1. orthorhombic BiMoO8Sc2 (space group Cmmm, #65): r²SCAN absorption of a small sphere in water (400 to 700 nm) 5.7 μm²/μm³, absorption of a small sphere in water (700 to 1350 nm) 8.6 μm²/μm³
2. trigonal Sb7Ti10 (space group P-31m, #162): r²SCAN absorption of a small sphere in water (400 to 700 nm) 17 μm²/μm³, absorption of a small sphere in water (700 to 1350 nm) 5.7 μm²/μm³